Calculated properties

Q: What does r²SCAN+SOC give for KAgZn₃O₄ (Cm) (+0.8% biaxial strain parallel to (010))?
A: The computed lowest direct band-gap energy E_dir is 0.663 eV.

Q: What does DFT (LDA) give for BaSrPb (F-43m) (remark: doubtful: the gap is so narrow that the bands may be crossed or inverted)?
A: The computed lowest direct band-gap energy E_dir is 0.202 eV.